Calculated properties

formula; symmetry; functional; result
Ba2MgZn; Fm-3m; DFT-r2SCAN; "imaginary part of the interband dielectric function at 3 eV 6.8; imaginary part of the interband dielectric function at 5 eV 1.7"
trigonal Ni₂Ga₃; P3̄m1; DFT-r2SCAN; "imaginary part of the interband dielectric function at 0.5 eV 28; imaginary part of the interband dielectric function at 0.75 eV 11; imaginary part of the interband dielectric function at 1 eV 9.7; imaginary part of the interband dielectric function at 1.25 eV 19; imaginary part of the interband dielectric function at 1.5 eV 15; imaginary part of the interband dielectric function at 2 eV 17"
orthorhombic CuAuZn₅; Imma; DFT-r2SCAN; "imaginary part of the interband dielectric function at 0.5 eV 61; imaginary part of the interband dielectric function at 0.75 eV 38; imaginary part of the interband dielectric function at 1 eV 38; imaginary part of the interband dielectric function at 1.25 eV 32; imaginary part of the interband dielectric function at 1.5 eV 35; imaginary part of the interband dielectric function at 2 eV 29"
rhombohedral La₂Pt₆ZnB; R3̄m; DFT-r2SCAN; "imaginary part of the interband dielectric function at 0.5 eV 26; imaginary part of the interband dielectric function at 0.75 eV 28; imaginary part of the interband dielectric function at 1 eV 29; imaginary part of the interband dielectric function at 1.25 eV 30; imaginary part of the interband dielectric function at 1.5 eV 24; imaginary part of the interband dielectric function at 2 eV 23"